Task: estimate the r2SCAN result for AlB12C2 in Cm, monoclinic.
Answer: electrons per atom (filled shells, Al 3p) 1.2, electrons per atom (filled shells, B 2p) 2.4, electrons per atom (filled shells, C 2p) 3.4 and band centre from the valence band top (filled shells, C 2p) -4.30 eV

Task: estimate the r2SCAN result for HfZrCTe in P-6m2.
Answer: electrons per atom (filled shells, Te 5p) 4.4 and band centre from the Fermi level (filled shells, Te 5p) -4.31 eV

Q: What does r2SCAN give for Zr3InC in Cmcm?
A: The electrons per atom (filled shells, Zr 4d) is 2.9, the band centre from the Fermi level (filled shells, Zr 4d) is -1.94 eV, the electrons per atom (filled shells, In 5s) is 1.2, the band centre from the Fermi level (filled shells, In 5s) is -5.90 eV, the electrons per atom (filled shells, In 5p) is 2.5 and the band centre from the Fermi level (filled shells, In 5p) is -1.96 eV.

Task: estimate the r2SCAN result for CaScZn2 in P4/mmm, tetragonal.
Answer: electrons per atom (filled shells, Sc 3d) 2.2, band centre from the Fermi level (filled shells, Sc 3d) -1.29 eV, electrons per atom (filled shells, Zn 3d) 10 and band centre from the Fermi level (filled shells, Zn 3d) -7.22 eV

Task: estimate the r2SCAN result for IrSnP in P21/c, monoclinic.
Answer: electrons per atom (filled shells, Ir 5d) 8.0, band centre from the Fermi level (filled shells, Ir 5d) -3.31 eV, electrons per atom (filled shells, Sn 5s) 1.5, band centre from the Fermi level (filled shells, Sn 5s) -6.87 eV, electrons per atom (filled shells, Sn 5p) 2.4 and band centre from the Fermi level (filled shells, Sn 5p) -3.23 eV

Task: estimate the r²SCAN+rVV10 result for CaLa2InO in P4/mmm.
Answer: electrons per atom (filled shells, La 5d) 2.1, band centre from the Fermi level (filled shells, La 5d) -2.04 eV, electrons per atom (filled shells, La 4f) 0.1, band centre from the Fermi level (filled shells, La 4f) -2.63 eV, electrons per atom (filled shells, In 5s) 1.2 and band centre from the Fermi level (filled shells, In 5s) -5.45 eV

Task: estimate the r2SCAN result for Mg4Zr5 in I4/mmm, tetragonal.
Answer: electrons per atom (filled shells, Zr 4d) 3.4 and band centre from the Fermi level (filled shells, Zr 4d) -1.17 eV

Task: estimate the r²SCAN+rVV10 result for Sr2LaInO in P4/mmm.
Answer: electrons per atom (filled shells, In 5p) 3.2, band centre from the Fermi level (filled shells, In 5p) -0.98 eV, electrons per atom (filled shells, O 2p) 5.1 and band centre from the Fermi level (filled shells, O 2p) -4.93 eV

Task: estimate the r2SCAN result for Ba3AmTa2O9 in P-3m1.
Answer: electrons per atom (filled shells, Ta 5d) 2.4, band centre from the Fermi level (filled shells, Ta 5d) -6.80 eV, electrons per atom (filled shells, O 2p) 5.0 and band centre from the Fermi level (filled shells, O 2p) -5.51 eV

Q: What does r2SCAN give for MgCrRh4In2 in P4/mmm, tetragonal?
A: The electrons per atom (filled shells, In 5p) is 2.3 and the band centre from the Fermi level (filled shells, In 5p) is -3.53 eV.

Q: What does r2SCAN give for TiCrAs in Pnma, orthorhombic?
A: The electrons per atom (filled shells, Ti 3d) is 3.0, the band centre from the Fermi level (filled shells, Ti 3d) is -2.08 eV, the electrons per atom (filled shells, Cr 3d) is 5.2, the band centre from the Fermi level (filled shells, Cr 3d) is -2.37 eV, the electrons per atom (filled shells, As 4s) is 1.5 and the band centre from the Fermi level (filled shells, As 4s) is -12.60 eV.

Q: What does r²SCAN+rVV10 give for K8HI4Cl3 in R-3m, rhombohedral?
A: The electrons per atom (filled shells, Cl 3p) is 5.8 and the band centre from the valence band top (filled shells, Cl 3p) is -2.49 eV.

Task: estimate the r²SCAN+rVV10 result for C11H13FO4 in C2, monoclinic.
Answer: electrons per atom (filled shells, F 2p) 5.3 and band centre from the valence band top (filled shells, F 2p) -5.67 eV

Q: What does r2SCAN give for Ti4V2Mo5 in P-1, triclinic?
A: The electrons per atom (filled shells, Ti 3d) is 2.9, the band centre from the Fermi level (filled shells, Ti 3d) is -1.47 eV, the electrons per atom (filled shells, V 3d) is 3.9, the band centre from the Fermi level (filled shells, V 3d) is -1.36 eV, the electrons per atom (filled shells, Mo 4d) is 5.4 and the band centre from the Fermi level (filled shells, Mo 4d) is -2.15 eV.

Q: What does r2SCAN give for Gd2O2(SeO4) in I-42m, tetragonal?
A: The electrons per atom (filled shells, Gd 5d) is 1.2, the band centre from the valence band top (filled shells, Gd 5d) is -2.16 eV, the electrons per atom (filled shells, Gd 4f) is 7.1, the band centre from the valence band top (filled shells, Gd 4f) is -2.07 eV, the electrons per atom (filled shells, Se 4p) is 1.4 and the band centre from the valence band top (filled shells, Se 4p) is -5.85 eV.

Task: estimate the r²SCAN+rVV10 result for Cs6AuI2Br3 in C2/m, monoclinic.
Answer: electrons per atom (filled shells, Cs 5p) 6.0, band centre from the valence band top (filled shells, Cs 5p) -7.29 eV, electrons per atom (filled shells, Au 5d) 10, band centre from the valence band top (filled shells, Au 5d) -0.94 eV, electrons per atom (filled shells, I 5p) 5.7 and band centre from the valence band top (filled shells, I 5p) -0.79 eV

Task: estimate the r²SCAN+U result for Zn2FeSbO6 in R3, rhombohedral.
Answer: electrons per atom (filled shells, Zn 3d) 9.9, band centre from the valence band top (filled shells, Zn 3d) -4.29 eV, electrons per atom (filled shells, Fe 3d) 5.6, band centre from the valence band top (filled shells, Fe 3d) -5.77 eV, electrons per atom (filled shells, Sb 5s) 0.7 and band centre from the valence band top (filled shells, Sb 5s) -8.26 eV

Task: estimate the r2SCAN result for LaPd2Al in P63/mmc.
Answer: electrons per atom (filled shells, Al 3p) 2.0 and band centre from the Fermi level (filled shells, Al 3p) -2.83 eV

Q: What does r2SCAN give for SrCa(CO3)2 in C2/c?
A: The electrons per atom (filled shells, C 2p) is 1.4, the band centre from the valence band top (filled shells, C 2p) is -6.07 eV, the electrons per atom (filled shells, O 2p) is 4.9 and the band centre from the valence band top (filled shells, O 2p) is -3.20 eV.

Q: What does r2SCAN give for Ta2WRu5B2 in P4/mbm, tetragonal?
A: The electrons per atom (filled shells, Ta 5d) is 3.7, the band centre from the Fermi level (filled shells, Ta 5d) is -3.24 eV, the electrons per atom (filled shells, W 5d) is 4.7, the band centre from the Fermi level (filled shells, W 5d) is -3.73 eV, the electrons per atom (filled shells, Ru 4d) is 7.2 and the band centre from the Fermi level (filled shells, Ru 4d) is -3.65 eV.

Task: estimate the r2SCAN result for Hf3Ru in Immm, orthorhombic.
Answer: electrons per atom (filled shells, Hf 5d) 3.0, band centre from the Fermi level (filled shells, Hf 5d) -2.12 eV, electrons per atom (filled shells, Ru 4d) 7.3 and band centre from the Fermi level (filled shells, Ru 4d) -2.81 eV

Task: estimate the r2SCAN result for Mg3ZnO4 in Pm-3m.
Answer: electrons per atom (filled shells, Zn 3d) 9.9, band centre from the valence band top (filled shells, Zn 3d) -4.98 eV, electrons per atom (filled shells, O 2p) 5.5 and band centre from the valence band top (filled shells, O 2p) -3.01 eV

Task: estimate the r2SCAN result for Ti2Ni3PdAl2 in P-4m2, tetragonal.
Answer: electrons per atom (filled shells, Ti 3d) 2.9, band centre from the Fermi level (filled shells, Ti 3d) -2.55 eV, electrons per atom (filled shells, Ni 3d) 8.9, band centre from the Fermi level (filled shells, Ni 3d) -2.32 eV, electrons per atom (filled shells, Pd 4d) 9.2 and band centre from the Fermi level (filled shells, Pd 4d) -4.38 eV

Task: estimate the r2SCAN result for MnPd15Zn4 in P4/mmm, tetragonal.
Answer: electrons per atom (filled shells, Mn 3d) 5.4, band centre from the Fermi level (filled shells, Mn 3d) -2.95 eV, electrons per atom (filled shells, Pd 4d) 9.4, band centre from the Fermi level (filled shells, Pd 4d) -2.65 eV, electrons per atom (filled shells, Zn 3d) 10 and band centre from the Fermi level (filled shells, Zn 3d) -7.02 eV